First-principles data

Q: What does r2SCAN+rVV10 give for Pb substituting for Mg in MgRu2Ge2 in I4/mmm (1 in 5)?
A: The electronic DOS in a window of about ±0.4 eV centered on the Fermi energy is 0.368 states/eV per atom.